Simulation summary

Calculations on an atomically thin sheet of In4TeSeS2 (space group Pm, no. 6) (1 layer) with r²SCAN+D4 (remark: doubtful) yield an ionization energy of 6.05 eV.
With PBEsol, we obtain for a (010) slab of AgGaSeTe (space group Cc, no. 9) (4.3 Å film) an ionization energy of 5.75 eV.
Calculations on a (110) slab of chalcopyrite AgGaS2 (space group I-42d, no. 122) (6.1 Å film) with HSE06@PBE yield an ionization energy of 6.81 eV.
Calculations on a (001) slab of moganite (SiO2) (space group C2/c, no. 15) (10.3 Å film) with TPSS yield an ionization energy of 6.72 eV. When SiO2 (amorphous) is measured, the ionisation energy is 9.4 eV.
Calculations on a (11-20) slab of AlBN2 (about 8 Å thick ({110} on the underlying cubic axes)) with PBEsol0 yield an ionization energy of 6.21 eV.
Calculations on a (10-10) slab of B8 MgTe (18.1 Å film) with r2SCAN yield an ionization energy of 5.94 eV.
Calculations on an atomically thin sheet of Ga2SeS with PBE (remark: doubtful) yield an ionization energy of 6.14 eV.
With LDA, we obtain for a (010) slab of Ti2N2O (space group Cmc2_1, no. 36) (9.0 Å film) an ionization energy of 4.90 eV.
With PBEsol, we obtain for the (001) surface of Ag2CO3 (space group P21/m) (9.8 Å film) an ionization energy of 6.15 eV.
With LDA, we obtain for an atomically thin sheet of BP (space group P-6m2, no. 187) (2 layers) (remark: doubtful) an ionization energy of 5.60 eV.
Calculations on a (10-10) slab of CdSe (about 15 Å thick, with S for the outermost Se) with RPBE yield an ionization energy of 5.69 eV.
Calculations on the (110) surface of zinc-blende AlP (space group F-43m) (7.7 Å film) with PBEsol yield an ionization energy of 5.78 eV.
With vdW-DF-C09, we obtain for a (010) slab of LaTaO4 (space group Cmc2_1, no. 36) (22.5 Å film) an ionization energy of 6.03 eV.
With LDA, we obtain for a (11-20) slab of Al2NP (space group P3m1, no. 156) (3.4 Å film) an ionization energy of 5.95 eV.
With LDA, we obtain for an atomically thin sheet of BiSbI2Br4 an ionization energy of 6.59 eV.
Calculations on a (010) slab of Mg4CdO5 (space group Immm, no. 71) (8.8 Å film) with HSE06 yield an ionization energy of 6.01 eV.